{"formula": "Y3MgAl", "sg": "Cmcm", "xc": "r2SCAN", "volume per atom [Å3/atom]": 27.0}